## GdHoH₂I₄ in P-6m2, hexagonal
r2SCAN+rVV10 results
total magnetic moment without the Ho 4f contribution: 0.00 μB per formula unit